Compound & Case & Theory & Remark & Shortest bond from adsorbate Zn to surface W [Å] \\
\hline
ZnEt2 adsorbed on bare WC(0001), ending in W & coverage 1.14 per nm², intact & vdW-DF2 & at best metastable, as a reacted form is lower in r2SCAN+rVV10 & 2.71 \\